Calculated properties

r2SCAN meta-GGA gives TiCoCuSn (F-43m) (remark: doubtful: the gap is so narrow that the bands may be crossed or inverted) a calculated min. direct gap of 0.954 eV.
AM05 gives MgSn$_{3}$ (#139) (remark: doubtful: it includes the strain energy of another functional's geometry) an E$_{form}$ of -0.07 eV/atom.
vdW-DF2 gives BaSrZn2SiSn (P3m1) an E$_{form}$ of -0.49 eV/atom.
r2SCAN meta-GGA gives RbNaH$_{2}$I$_{4}$ (#23) an atomic volume of 36.2 Å³ per atom.
r2SCAN meta-GGA gives magnesium orthogermanate (Mg$_{2}$GeO$_{4}$) (#74) (+1% uniaxial strain along [001]) an elastic strain energy of 0.607 meV per atom and a σ$_{uniaxial}$ (tensile > 0) of 1.887 GPa.
r2SCAN meta-GGA predicts that Al2ScZn (F-43m) (remark: doubtful) has a mean magnitude of the group velocity on the Fermi surface of 6.673 10⁵ m/s.
MACE-MPA-0 (machine-learned potential) gives YPdAl5 (P4/mmm) a lowest Γ-point phonon frequency excluding acoustic modes (imaginary reported as negative) of 126.3 cm^-1.
SevenNet-l3i5 (machine-learned potential) predicts that Au$_{2}$CdSiSeTe$_{3}$ (#8) (remark: without LO-TO splitting) has an ω$_{max}$(Γ) of 338 cm^-1.
MACE-MPA-0 (machine-learned potential) gives Hf$_{3}$Sc$_{5}$In (#44) a compression modulus of 68 GPa.
r2SCAN+D4 predicts that In$_{2}$GaAlP$_{4}$ (#8) (-3.6% biaxial strain in the (100) plane) has a lowest Γ-point phonon frequency excluding acoustic modes (imaginary reported as negative) of 57.40 cm^-1, an average high-frequency dielectric constant of 8.809 and an isotropically averaged refractive index n(λ → ∞) of 2.968.
DFT-LDA gives Ba$_{2}$Ni$_{2}$In (#166) (at 4 GPa) a mean density of states in a window of roughly ±0.2 eV centred on E$_{F}$ of 1.042 states/eV per atom.
DFT (PBEsol) predicts that YRu2P2 (I4/mmm) (+1.12% shear strain between [100] and [001]) has a lowest Γ-point phonon frequency excluding acoustic modes (imaginary reported as negative) of 114.6 cm^-1.